First-principles data

PET-OMat-S (machine-learned potential) run on rhombohedral V2O3 finished: lowest zone-center optical phonon frequency (negative if imaginary) = 212.0 cm-1
HSE06 hybrid DFT run on tetragonal Cu2 Hg1 Ir1 [P4/mmm], lattice parameters set to Cu2IrZn values finished: lowest zone-center optical phonon frequency (negative if imaginary) = 106.7 cm-1
HSE06 hybrid DFT run on tetragonal Cs2 F5 Mo1 O1 [I4mm], (001) biaxial strain, ε = -2.4% finished: lowest zone-center optical phonon frequency (negative if imaginary) = 32.25 cm-1
SG4 run on orthorhombic Au1 Br2 Rb3 [Immm] finished: lowest zone-center optical phonon frequency (negative if imaginary) = 34.43 cm-1
MACE-MPA-0 (machine-learned potential) run on hexagonal Cr1 Ir3 Ni3 V1 [P-6m2] finished: lowest zone-center optical phonon frequency (negative if imaginary) = 85.86 cm-1
DFT (PBEsol) run on trigonal Cd1 Hg1 Mn2 Te4 [P3m1], lattice parameters set to CdHgZn2Te4 values finished: lowest zone-center optical phonon frequency (negative if imaginary) = 17.04 cm-1
r2SCAN meta-GGA run on KB3S5 [P1], -2.4% uniaxial strain along [010] finished: lowest zone-center optical phonon frequency (negative if imaginary) = 73.13 cm-1
HSE06 hybrid DFT run on trigonal As1 Ba1 Co1 O6 [P312] finished: lowest zone-center optical phonon frequency (negative if imaginary) = 92.14 cm-1
HSE06 hybrid DFT run on PbFCl-type GdOCl finished: lowest zone-center optical phonon frequency (negative if imaginary) = -192.1 cm-1
DFT (PBEsol) run on monoclinic O6 Pd1 Sr2 Te1 [C2/m] finished: lowest zone-center optical phonon frequency (negative if imaginary) = 111.5 cm-1, average electronic part of the relative permittivity = 5.064, κl,avg (300 K) = 7.086 W/(m·K), direction-averaged lattice contribution to the thermal conductivity at 300 K with every element isotopically pure = 7.123 W/(m·K), directionally averaged long-wavelength refractive index = 2.250
r2SCAN meta-GGA run on monoclinic Al4 O7 Sr1 [C2/c], uniaxial strain ε = -1% along [010] finished: lowest zone-center optical phonon frequency (negative if imaginary) = 99.19 cm-1, average electronic part of the relative permittivity = 2.660, directionally averaged long-wavelength refractive index = 1.631 [measured: unstrained Al4 O7 Sr1 (C2/c): refractive index 1.614 (at 589 nm, least principal value)]
HSE06 hybrid DFT run on monoclinic Nb1 Pt1 [P2/m] finished: lowest zone-center optical phonon frequency (negative if imaginary) = 88.70 cm-1